r²SCAN predicts that the (111) surface of PdZn₃ (space group Pm3̄m, #221) (6.6 Å thick film) has a mean nearest-neighbour distance of 2.647 Å, a slab thickness between the outermost nuclei of 4.734 Å and a minimum interatomic distance of 2.583 Å.

GGA-PBEsol gives a (001)-oriented film of CoIr₃Ru (about 10 Å thick, orientation given in the ordered crystal's axes, with nickel in place of the outermost iridium) a mean nearest-neighbour distance of 2.552 Å, a thickness d from the bottommost to the topmost atom of 8.042 Å and a minimum distance d_min from a substitution site to any atom in the rest of the slab of 2.552 Å.

GGA-PBEsol predicts that the (010) surface of AgCa₆Ga₅ (space group Cmmm, #65) (23.0 Å thick film) has a mean nearest-neighbour distance of 3.085 Å, a slab thickness between the outermost nuclei of 20.86 Å and a minimum interatomic distance of 3.053 Å.

r²SCAN gives the (100) surface of CoFeHfSi₂ (space group I4̄m2, #119) (3.8 Å thick film) a mean nearest-neighbour distance of 2.345 Å, a slab thickness between the outermost nuclei of 3.550 Å and a minimum interatomic distance of 2.232 Å.

r²SCAN predicts that the (112̄0) surface of BiLaTeY (space group R3m, #160) (9.0 Å thick film) has a mean nearest-neighbour distance of 3.095 Å, a slab thickness between the outermost nuclei of 7.294 Å and a minimum interatomic distance of 2.968 Å.

r²SCAN gives the (112̄0) surface of Al₂Mo₄TaW (space group R3̄m, #166) (11.1 Å thick film) a mean nearest-neighbour distance of 2.667 Å, a slab thickness between the outermost nuclei of 9.038 Å and a minimum interatomic distance of 2.569 Å.

r²SCAN predicts that the (101) surface of In₆Y (space group P4/nbm, #125) (7.7 Å thick film) has a mean nearest-neighbour distance of 3.030 Å, a slab thickness between the outermost nuclei of 7.475 Å and a minimum interatomic distance of 2.916 Å.

HSE gives the (110) surface of half-Heusler lithium zinc arsenide (12.5 Å thick film) a mean nearest-neighbour distance of 2.528 Å, a slab thickness between the outermost nuclei of 10.80 Å and a minimum interatomic distance of 2.452 Å.

r²SCAN predicts that the (001) surface of MgZrRh (space group Pnma) (12.2 Å film) has a mean nearest-neighbour distance of 2.614 Å, a slab thickness between the outermost nuclei of 10.51 Å and a minimum interatomic distance of 2.453 Å.

GGA-PBEsol predicts that the (112̄0) surface of Co₃FeNi₃ (space group R3m, #160) (3.7 Å thick film) has a mean nearest-neighbour distance of 2.316 Å, a slab thickness between the outermost nuclei of 2.365 Å and a minimum interatomic distance of 2.218 Å.

GGA-PBEsol gives the (100) surface of AgIn₄ (space group I4/m, #87) (10.3 Å thick film) a mean nearest-neighbour distance of 2.954 Å, a slab thickness between the outermost nuclei of 9.581 Å and a minimum interatomic distance of 2.825 Å.

r²SCAN gives the (010) surface of AgAu₅ (space group Cmmm, #65) (12.4 Å thick film) a mean nearest-neighbour distance of 2.890 Å, a slab thickness between the outermost nuclei of 10.17 Å and a minimum interatomic distance of 2.883 Å.

r²SCAN predicts that the (101̄0) surface of AuO₂Y (space group P6₃/mmc, #194) (15.3 Å thick film) has a mean nearest-neighbour distance of 2.072 Å, a slab thickness between the outermost nuclei of 14.19 Å and a minimum interatomic distance of 2.011 Å.

r²SCAN predicts that the (11-20) surface of Mg3La2Zn3 (space group R3m) (10.0 Å film) has a mean nearest-neighbour distance of 2.982 Å, a slab thickness between the outermost nuclei of 9.475 Å and a minimum interatomic distance of 2.914 Å.

r²SCAN predicts that the (001) surface of AgO₂Pt (space group P2/m, #10) (19.5 Å thick film) has a mean nearest-neighbour distance of 2.045 Å, a slab thickness between the outermost nuclei of 17.97 Å and a minimum interatomic distance of 1.987 Å.

HSE predicts that the (010) surface of ordered AlP₀.₂₅As₀.₂₅Sb₀.₅ (space group Cm, #8) (8.3 Å thick film) has a mean nearest-neighbour distance of 2.445 Å, a slab thickness between the outermost nuclei of 7.063 Å and a minimum interatomic distance of 2.326 Å.

r²SCAN gives the (110) surface of ZrGe (space group Pnma) (3.4 Å film) a mean nearest-neighbour distance of 2.637 Å, a slab thickness between the outermost nuclei of 2.358 Å and a minimum interatomic distance of 2.487 Å.

GGA-PBEsol predicts that the (110) surface of CoCu₂Pt (space group P4mm, #99) (5.6 Å thick film) has a mean nearest-neighbour distance of 2.463 Å, a slab thickness between the outermost nuclei of 3.870 Å and a minimum interatomic distance of 2.426 Å.

r²SCAN gives the (110) surface of CrFeSi (space group F4̄3m, #216) (16.8 Å thick film) a mean nearest-neighbour distance of 2.266 Å, a slab thickness between the outermost nuclei of 14.93 Å and a minimum interatomic distance of 2.188 Å.

r²SCAN gives the (010) surface of B₂MoSc (space group Amm2, #38) (9.7 Å thick film) a mean nearest-neighbour distance of 2.057 Å, a slab thickness between the outermost nuclei of 8.337 Å and a minimum interatomic distance of 1.733 Å.

HSE gives the (11-20) surface of Ca4N2BrI (space group R-3m) (9.3 Å film) a mean nearest-neighbour distance of 2.519 Å, a slab thickness between the outermost nuclei of 8.960 Å and a minimum interatomic distance of 2.214 Å.

GGA-PBEsol predicts that the (101) surface of Al₃CoRu₂ (space group P4/mmm, #123) (5.6 Å thick film) has a mean nearest-neighbour distance of 2.468 Å, a slab thickness between the outermost nuclei of 4.522 Å and a minimum interatomic distance of 2.402 Å.

GGA-PBEsol gives a (101)-oriented film of Ir₂MgTi₂ (about 11 Å thick, orientation given in the ordered crystal's axes, with cobalt in place of the outermost iridium) a mean nearest-neighbour distance of 2.541 Å, a thickness d from the bottommost to the topmost atom of 9.949 Å and a minimum distance d_min from a substitution site to any atom in the rest of the slab of 2.167 Å.

r²SCAN gives the (001) surface of LaPd4Sn6 (space group I-42m) (10.0 Å film) a mean nearest-neighbour distance of 2.692 Å, a slab thickness between the outermost nuclei of 9.188 Å and a minimum interatomic distance of 2.564 Å.